First-principles data

r2SCAN+U gives BiFe(BO3)2 [R-3, #148] a nearest neighbours (B–O) of 1.38 Å, a nearest neighbours (Fe–O) of 2.03 Å and a nearest neighbours (Bi–O) of 2.39 Å. r2SCAN gives SrTm2O4 [Pnma, #62] a nearest neighbours (Tm–O) of 2.18 Å and a nearest neighbours (Sr–O) of 2.58 Å. r2SCAN+rVV10 gives KCr5Te6Se2 [C2/m, #12] a nearest neighbours (Cr–Se) of 2.52 Å, a nearest neighbours (Cr–Te) of 2.70 Å and a nearest neighbours (K–Te) of 3.67 Å. r2SCAN gives HgZnPdF6 [P-31c, #163] a nearest neighbours (Zn–F) of 2.03 Å, a nearest neighbours (Pd–F) of 2.17 Å and a nearest neighbours (Hg–F) of 2.32 Å. r2SCAN predicts that Sc6AuIn5 [Cmmm, #65] has a nearest neighbours (Sc–In) of 3.04 Å and a nearest neighbours (Sc–Au) of 3.05 Å. r2SCAN gives Tb2Pt7In16 [Cmmm] a nearest neighbours (Pt–In) of 2.73 Å and a nearest neighbours (Tb–Pt) of 3.19 Å. r2SCAN predicts that SrTiRuO6 [P2, #3] has a nearest neighbours (Ru–O) of 1.84 Å, a nearest neighbours (Ti–O) of 1.88 Å and a nearest neighbours (Sr–O) of 2.52 Å. r2SCAN predicts that Rb2Cu3F8 [C2/m, #12] has a nearest neighbours (Cu–F) of 1.88 Å and a nearest neighbours (Rb–F) of 2.70 Å.